Calculated properties

According to r²SCAN, Cu4C4N4Se3S (No. 8) has a volume of 18.9 Å³/atom.
At the N12-SX level, a (010)-oriented surface of BeCsBr3 (No. 36) (14.2 Å thick layer) (remark: doubtful: the cells may differ in a second way, such as a distortion that only some of them made, so their differences needn't come from the stated change) shows a theoretical Eg of 5.70 eV.
According to HISS, the neutral V_As defect in AlNa3As2 (No. 72) (48-atom supercell) (remark: doubtful) has a theoretical largest Eg near the Fermi energy of 0.732 eV.
According to vdW-DF2, MoNbTi6C4 (No. 160) has a DOS near EF (about ±0.4 eV) of 0.761 states/eV per atom.
At the r²SCAN level, KCa2O6I (R3) shows a theoretical largest Eg near the Fermi energy of 3.326 eV and a theoretical highest occupied to lowest unoccupied eigenvalue gap of 3.326 eV.
At the rev-vdW-DF2 level, Pd9Te16N2 (R3m) (far pair) shows a DOS near EF (about ±0.4 eV) of 0.553 states/eV per atom.
According to r²SCAN, a (10-10)-oriented surface of Mo2Nb (No. 164) (3.9 Å thick layer) has a surface energy of 2.93 J/m^2.
At the r²SCAN level, the Sb_Se defect (next to 5 Cd and 1 Mg) in Cd2MgSe3 (No. 12) (1/18 substitution) shows an a-axis lattice constant of 13.29 Å, a unit-cell parameter b of 3.973 Å, a c of 11.32 Å, an average bond length at the dopant site (6 nearest neighbors) of 2.913 Å and a relative change in mean atomic volume of 1.494 %.
At the GGA-PBEsol level, the P_N defect in iron dinitride (No. 58) (1/16 substitution) shows a DOS near EF (about ±0.4 eV) of 0.684 states/eV per atom, a spin polarization around the Fermi energy of -7.43 %, a total spin magnetic moment of the cell of 0.602 μB and a largest atomic spin magnetic moment of 0.147 μB.
According to r²SCAN, Sn substituting for Cu in Pt2CuAl (P4/mmm) (1 in 8) has a DOS near EF (about ±0.4 eV) of 0.223 states/eV per atom.
At the PET-OMAD-S (machine-learned potential) level, ZnCd4S3Se2 (No. 8) shows a formation enthalpy of -0.63 eV/atom.
According to HSE, Al2NbTi (No. 119) has a DOS near EF (about ±0.4 eV) of 0.480 states/eV per atom.
At the r²SCAN level, Cs3AgF4 (Immm) shows an electron effective mass m* of 0.65 mₑ.
According to r2SCAN+D3(BJ), the neutral Mg_Al defect in AlInMg (No. 107) (27-atom supercell, elemental reference states) (remark: doubtful: it includes the strain energy of another functional's geometry) has a defect formation energy of -0.39 eV.
According to HSE03, a (0001)-oriented surface of americium(III) chloride (No. 176) (4.1 Å thick layer) has a largest atomic spin magnetic moment of 5.732 μB.
At the HISS level, K5RbP2 (No. 156) shows a theoretical Eg of 1.00 eV.